DFT results

Calculations on the gas-phase ion-pair formation e⁻ + InHEt → InH⁻ + C2H5⁺ + e⁻ with ωB97M-V//ωB97X-D3(BJ) (remark: not checked against measurements) yield a minimum energy thermochemically required for the reaction at 0 K of 8.66 eV.

Calculations on the gas-phase EI fragmentation pathway HfF4(PH3) + e⁻ → [HfF4]⁺ + PH3 + 2e⁻ with ωB97M-V//ωB97X-D3(BJ) (remark: not checked against measurements) yield a minimum energy thermochemically required for the reaction at 0 K of 14.43 eV.

Calculations on dissociative electron ionisation of an isolated PdH2 molecule into PdH⁺, atomic hydrogen and 2 outgoing electrons with r2SCAN-D4//ωB97X-D3(BJ) (remark: not checked against measurements; a species has a lower, rearranged form) yield a minimum energy thermochemically required for the reaction at 0 K of 10.21 eV.

Calculations on the F-loss channel forming WSF2⁻ in DEA to gaseous WSF3 with B2GP-PLYP-D3(BJ)//ωB97X-D3(BJ) (remark: not checked against measurements) yield a minimum energy thermochemically required for the reaction at 0 K of 3.29 eV.